Computed values

U3O7F (space group Amm2, no. 38) by r²SCAN+U → volume per atom 16 Å³ per atom
CsAsCl6 (space group C2/c) by r²SCAN+rVV10 → volume per atom 27 Å³ per atom
In6Mg7 (space group R-3m, no. 166) by r²SCAN → volume per atom 24 Å³ per atom
CoFe3Y2Si4 (space group P-4m2, no. 115) by r²SCAN → volume per atom 15 Å³ per atom
RhCs2Br4F2 (space group I4/mmm, no. 139) by r²SCAN+rVV10 → volume per atom 30 Å³ per atom
Cr3TeI6Br (space group P3m1) by r²SCAN+U+rVV10 → volume per atom 32 Å³ per atom
Rh7Sr3Si2 (space group R-3m, no. 166) by r²SCAN → volume per atom 18 Å³ per atom
Ir3Mn (space group I4/mmm, no. 139) by r²SCAN → volume per atom 14 Å³ per atom